DFT results

- InGaAlSb3 (space group P1), neutral gallium on the indium site (site 1 of 2), supercell size: 24 atoms: PBEsol theoretical gap between the highest occupied and lowest unoccupied levels 0.104 eV
- PdPt3S3Te (space group Pm): PBE theoretical gap between the highest occupied and lowest unoccupied levels 0.000 eV
- Ge5Si9 (space group Imm2), phosphorus substituting for silicon (site 5 of 9), 11.1% P doping: GFN1-xTB (tight binding) theoretical gap between the highest occupied and lowest unoccupied levels 0.000 eV
- Sc3Al2N5 (space group C2/m), carbon substituting for nitrogen (next to 4 Al and 2 Sc), site fraction 1/15: PBEsol (remark: doubtful: the moment doesn't fit the electron count, so bands are partly filled on this k-mesh) theoretical gap between the highest occupied and lowest unoccupied levels 0.000 eV, theoretical widest band gap in the vicinity of the Fermi level 0.341 eV
- HfTiO4 (space group P21/m), N substituting for O (site 1 of 4), 1 in 16: HSE06 theoretical gap between the highest occupied and lowest unoccupied levels 2.413 eV, total spin magnetic moment of the cell 1 μ_B, highest spin moment of any atom 0.631 μ_B
- PdSeS (space group P2_1/c), neutral palladium vacancy (site 2 of 2), supercell size: 24 atoms: rev-vdW-DF2 theoretical gap between the highest occupied and lowest unoccupied levels 0.000 eV
- Ge7Sn (space group P3m1): rev-vdW-DF2 theoretical gap between the highest occupied and lowest unoccupied levels 0.000 eV
- GeSi2N4 (space group Cc), vanadium substituting for silicon (site 1 of 2), site fraction 1/8: HSE06 theoretical gap between the highest occupied and lowest unoccupied levels 2.547 eV, total spin magnetic moment of the cell 1 μ_B, highest spin moment of any atom 0.982 μ_B
- BiSb5Se3Te6 (space group Cm), neutral interstitial copper atom, supercell size: 45 atoms: PBEsol+D3(BJ) theoretical gap between the highest occupied and lowest unoccupied levels 0.000 eV
- Ru4GeSi3 (space group R3), neutral germanium vacancy, supercell size: 32 atoms: PBEsol theoretical gap between the highest occupied and lowest unoccupied levels 0.000 eV
- BaAgBi (space group P6_3/mmc): PBE theoretical gap between the highest occupied and lowest unoccupied levels 0.000 eV
- SnSiC2 (space group P-4m2), neutral Si vacancy, 32-atom cell: PBEsol theoretical gap between the highest occupied and lowest unoccupied levels 0.000 eV